DFT results

a-SiO2 with an OH site density of 4.1 sites/nm², reaction Mo(CO)6 → Mo(CO)5* + CO at a full inhibitor layer of butyltrihydroxysilane (bound by Si(nBu)(OH)3 + H* → SiC4H11O2* + H2O; 2.8 per nm²), less one molecule per cell,, 1.45 nm² supercell, gas pressure 10 Pa
functional: transition-state theory on optB88-vdW//r2SCAN+rVV10
remark: not checked against measurements; an unconfirmed saddle; one patch of a glass that a learned potential made; the separated products may be too high; the slab has a lower form; with estimated vibrations
log₁₀ of the net reaction rate per surface site (s⁻¹) at 150 °C, side reactions ignored: -4.7
log₁₀ of the net reaction rate per surface site (s⁻¹) at 250 °C, side reactions ignored: -3.9
log₁₀ of the net reaction rate per surface site (s⁻¹) at 350 °C, side reactions ignored: -3.4

clean (100)-oriented TiN surface, surface Ti atom (bonded to 5 N, and to O of the adsorbate; 0.1 Å below the adsorbate-free surface's top heavy atom; one of 2 alike) beside intact adsorbed hexafluoroacetylacetone (enol), 0.86 nm⁻² coverage
functional: r2SCAN ΔSCF on r2SCAN+rVV10 geometries
remark: its lab check passed, but had no case like this; its calibration, in a metal, may not carry over; at best metastable, as a reacted form is lower
Ti 2p3/2 core-level binding energy relative to EF (calibrated against one experimental peak): 455.00 eV

one Ir adatom on free-standing monolayer h-BN with a four-atom hole (one N and its three neighbours) whose 6 rim atoms each carry one H
functional: RPBE on r2SCAN+rVV10 geometries
remark: the same calculation in r2SCAN+rVV10 missed its lab check; a lower state that displaces an atom of the sheet isn't counted
maximum binding energy over all sites, relative to the free atom (positive = bound): 0.69 eV
energy change from an adatom on the pristine sheet to the most stable site: -0.45 eV

MoF6 + Zn(C2H5)2 → Mo(C2H5)F5 + Zn(C2H5)F (gas-phase ligand exchange)
functional: ωB97X-D3(BJ)
length of the reacting Mo–F bond in the first reactant: 1.82 Å
MBO(Mo–F) for the reacting bond in the first reactant: 0.97
Hirshfeld charge of Mo in the first reactant: 1.15 e
length of the zinc–carbon bond that reacts in the second reactant: 1.96 Å
Mayer bond order of the reacting Zn-C bond in the second reactant: 0.97
Hirshfeld atomic charge q(Zn) in the second reactant: 0.48 e

monoclinic ZrO2(-111), hydroxylated (4.5 bridging OH per nm²), reaction O-[C3H9Si]* + Hf(NMe2)4 → O-Hf(NMe2)3* + [C3H9Si]NMe2 (Hf(NMe2)4 = tetrakis(dimethylamido)hafnium) at a full inhibitor layer of (dimethylamino)trimethylsilane (bound by SiMe3(NMe2) + H* → SiC3H9* + C2H7N; 3.0 per nm²), less one molecule per cell,, cell footprint 1.33 nm²
functional: ωB97M-V//r2SCAN+rVV10
remark: not checked against measurements; from a constrained structure, not a true saddle
ΔE‡ relative to the separated reactants: 0.85 eV
reaction barrier from the adsorbed state: 1.93 eV

gas-phase reaction Nb(CF3)Cl4 → NbCl4 + CF3
functional: a collision-limit estimate on PBE0-D3(BJ)
remark: not checked against measurements
upper-limit estimate of log10(k∞ / s⁻¹) at T = 200 °C: 5.1
upper-limit estimate of log10(k∞ / s⁻¹) at T = 300 °C: 7.5
upper-limit estimate of log10(k∞ / s⁻¹) at T = 400 °C: 9.1

the reaction CH2NC* → CH2* + CN* on Ru/Si-terminated CsCl-type RuSi(110)
functional: optB88-vdW//rev-vdW-DF2
remark: not checked against measurements
ΔEr (each adsorbed species calculated separately): 0.32 eV

Ta (Im-3m), constant hydrostatic P = 8 GPa, tension ∥ [111], other σij relaxed, σ and ε referenced to the state under P alone
functional: r²SCAN
true stress in tension at 1% strain: 2.20 GPa
true stress in tension at 2.5% strain: 5.46 GPa
true stress in tension at 5% strain: 10.3 GPa
true stress in tension at 7.5% strain: 13.2 GPa
true stress in tension at 8.8% strain: 13.4 GPa
true stress in tension at 10% strain: 13.6 GPa

MoOF on Mo(110) with 6.2 preadsorbed O atoms per nm², 1.12 nm² of surface per periodic cell
functional: rev-vdW-DF2
remark: the layer rearranges into a higher form than its reference, and a lower one may exist
shortest adsorbate-surface Mo-Mo bond length: 2.45 Å
nearest surface Mo distance from adsorbate O: 2.08 Å
length of the Mo–F bond in the adsorbed state: 1.88 Å
length of the Mo–O bond in the adsorbed state: 1.92 Å

bare m-HfO2(-111) surface, F atom (in C4F5; bonded to C; F-C 1.30 Å; one of 2 alike) of reacted hexafluorobutadiene (split into C4F5 (on Hf and O) and F (on Hf)), 0.76 nm⁻² coverage
functional: PBEsol ΔSCF on r2SCAN+rVV10 geometries
remark: not checked against measurements; other products may be lower
F 1s core-electron binding energy shift (ΔCEBE) from F attached to C by a bond of 1.31 Å in gaseous C4F6: -1.11 eV

bixbyite Sc2O3, substitutional Al impurity at the Sc site (AlSc), Wyckoff 8a site with 6 O neighbours, mean distance 2.12 Å, under the most favourable growth conditions, Δμ_Al = -6.63 eV and Δμ_Sc = -8.01 eV relative to the elemental phases
functional: r2SCAN with HSE06 band edges
remark: not checked against measurements
formation energy E_f of the defect with charge +2 for a Fermi level at the top of the valence band: 0.05 eV
formation energy E_f of the defect with charge 0 for a Fermi level at the top of the valence band: 0.64 eV
formation energy (EF = Eg/2): 0.64 eV

gaseous AsHI, name: hydridoiodoarsenic
functional: B2GP-PLYP-D3(BJ)//ωB97X-D3(BJ)
remark: not checked against measurements
vertical ionization energy: 8.43 eV
IE_ad: 8.42 eV
EA_ad: 1.65 eV

gaseous CoH2Cl⁺, quartet, rearranged, cation of: chlorodihydridocobalt
functional: ωB97X-D3(BJ)
stockholder (Hirshfeld) charge on Co: 0.78 e
Hirshfeld atomic charge of each H: 0.12 e
stockholder (Hirshfeld) charge on Cl: -0.02 e
Hirshfeld spin population on the Co atom: 2.69
Hirshfeld spin on each H: 0.01
Hirshfeld spin population on the Cl atom: 0.29

TiCl4 adsorbed at the bare (110) facet of InAs, not dissociated, surface concentration 0.64E14 cm-2
functional: r2SCAN+rVV10
deformation energy of the substrate: 0.66 eV
adsorbate deformation energy: 2.83 eV
interaction term of the adsorption energy, with adsorbate and surface in their deformed geometries: -4.53 eV
nonlocal dispersion component of E_ads: -0.44 eV
change in vibrational zero-point energy (ZPE) due to adsorption: 0.00 eV
highest normal-mode wavenumber of the adsorbate in the harmonic approximation: 409 cm-1

gaseous OsOCl4, name: tetrachlorooxoosmium
functional: ωB97M-V//ωB97X-D3(BJ)
remark: not checked against measurements; far from the other functionals
vertical ionization energy: 10.56 eV
IE_ad: 10.48 eV

F_Pd in Pd(100) (site depth 3.9 Å)
functional: rev-vdW-DF2
remark: this method missed its lab check on pure metals
incorporation energy of F in place of Pd (F supplied by gaseous HF minus ½ H2, displaced atom going to crystalline Pd): 2.64 eV

SiF3–CH3 + NH2O⁻(aq) (Si–C cleavage, low-k SiCOH cluster model), with 3 extra explicit water molecules and 1 M etchant, via an associative route
functional: r2SCAN-D4/SMD//B3LYP-D4
remark: this method missed its lab check
largest free energy barrier at 25 °C measured from the reactants or any preceding minimum: 121.1 kJ/mol
lg(k/s⁻¹) per bond from Eyring theory at 25 °C and c(etchant) = 1 mol/L: -8.4

the aqueous cleavage of the Ge-Ge bond of GeF3-GeH3 (a cluster model of germanium) by F⁻, 3 further explicit waters, etchant at 1 mol/L, associative path
functional: LC-ωPBE-D3(BJ)/SMD//B3LYP-D4
remark: this method missed its lab check; the change with temperature is unreliable; ωB97M-V's barriers for Ge and SiGe are far above those from measured etch rates
lg(k/s⁻¹) per bond from Eyring theory at 80 °C and c(etchant) = 1 mol/L: -11.2

cyclo[C(CH2CH3)CH2CH2CH2CH2]* + * → cyclo[C(CH2CH3)CH2CH2CH2CH]* + H* over Ir(111)
functional: rev-vdW-DF2
remark: this method missed its lab check
Ea from the adsorbed reactant: 0.33 eV

cubic AlAs, substitutional Si impurity at the Al site (SiAl), defect charge of +1
functional: r²SCAN
onsite force constant Φii of the silicon atom along any direction: 12.2 eV/Å²

Bi4I (C2/m), crystal structure from r²SCAN, cell edges b, c, a in order of increasing length
functional: PBEsol + Boltzmann transport with a constant mean free path
remark: not checked against measurements; without dispersion, so weakly bound layers or chains may lie too far apart
transverse orbital magnetoresistance Δρ/ρ at Bλ = 100 T nm (averaged over three axes): 6.1 %
transverse orbital magnetoresistance Δρ/ρ at Bλ = 1000 T nm (averaged over three axes): 120 %
longitudinal Lorentz-force magnetoresistance Δρ/ρ0 (three-axis mean, B × mean free path = 100 T nm): 4.0 %
longitudinal Lorentz-force magnetoresistance Δρ/ρ0 (three-axis mean, B × mean free path = 1000 T nm): 62 %

bare Rh(111) slab, C atom (bonded to 3 H and C; 3.4 Å above the adsorbate-free surface's top heavy atom; one of 3 alike) of intact adsorbed Si(OEt)4, 1.01 nm⁻² coverage
functional: PBEsol ΔSCF on r2SCAN+rVV10 geometries
remark: not checked against measurements; the hole is probably overscreened in this small cell
core-level C 1s binding-energy shift (relative to C bonded to 3 H and C in gaseous Si(OEt)4, after adding the adsorbate-free surface's work function): -0.17 eV

initially bare InP(110) surface at HF coverage of 4.1 nm⁻², simulation cell with a 1.47 nm² cross-section parallel to the surface
functional: RPBE//r2SCAN+rVV10
remark: a rebuilt layer, which a real surface needn't reach; r2SCAN+rVV10 missed its lab check on level shifts
shift of the vacuum level from the unmodified surface, relative to the potential deep in the slab: 0.19 eV

Ir_i in amorphous HfO2, charge +3, Fermi level at the gap centre, ⟨lowest-energy site⟩ averaged over the simulation cells
functional: PBEsol on r2SCAN geometries
remark: not checked against measurements; a learned potential made the glass; the glass settled further in some cells
heat of solution relative to bulk Ir: 3.78 eV
solution energy relative to an isolated Ir atom: -4.60 eV

gas-phase dissociative electron attachment e⁻ + MoCp(NO) → MoCp⁻ + NO
functional: PBE0-D3(BJ)//ωB97X-D3(BJ)
remark: not checked against measurements; a ground state's spin is unsure
0 K thermochemical threshold energy: 2.53 eV

amorphous InGaZnO4 of low density (5.24 g/cm³), Ga atom (bonded to 4 O at 1.84 to 1.88 Å), defect-free, quenched sample 8
functional: HSE06 on r2SCAN geometries
remark: such values missed their lab check; a learned potential made the glass
⁷¹Ga quadrupole coupling C_Q (eQV_zz/h): 11.6 MHz

HfO2/GaAs(110) interface, O atom (bonded to 4 Hf at 2.15 to 2.33 Å; 1.8 Å into the amorphous HfO2 from the interface) in a stack
functional: HSE06 ΔSCF
remark: atoms' shifts narrowly missed their lab check; one small model of the interface
O 1s XPS peak shift towards higher binding energy from the average position inside the amorphous HfO2: 0.04 eV

Sr2Nb5O9 (P4/mmm), r2SCAN structure
functional: GGA-PBEsol
⟨vF⟩: 5.64 ×10⁵ m/s

orthorhombic (Pca2_1) Hf0.5Zr0.5O2(001) ferroelectric capacitor with V(110) electrodes at zero bias, 8 cation layers thick, ordered alloy, bcc V strained to match the film, abrupt interfaces, single domain, polarization referenced to cubic fluorite
functional: r2SCAN+rVV10
remark: not checked against measurements
film-center-to-bulk ratio of out-of-plane polarization: 92 %

gaseous SiHCl3, name: trichlorosilane (TCS)
functional: ωB97M-V//ωB97X-D3(BJ)
cation relaxation energy (E_relaxed − E_neutral geometry): -0.53 eV

cyclo[CH2CH2CH2CHCH] adsorbed on Mo/Si-terminated tetragonal MoSi2(110)
functional: detailed balance with unit sticking on rev-vdW-DF2
remark: this method missed its lab check on binding energies
log₁₀ of the desorption rate coefficient in s⁻¹ at 200 °C: 5.8
log₁₀ of the desorption rate coefficient in s⁻¹ at 300 °C: 8.0
log₁₀ of the desorption rate coefficient in s⁻¹ at 400 °C: 9.5

HBr-covered Si(100), 6.8 molecules/nm² adsorbed on the clean p(2×2) buckled-dimer reconstruction, reaction HBr(g) → HBr(surface, split or whole), simulation cell with a 1.18 nm² cross-section parallel to the surface
functional: rev-vdW-DF2//r2SCAN+rVV10
remark: r2SCAN+rVV10 missed its lab check on metals; a rebuilt layer, which a real surface needn't reach
average ΔE of reaction over the coverage range from zero to the present coverage: -1.76 eV
avg. reaction energy, initial coverage 5.1 nm⁻², final coverage as stated: -0.60 eV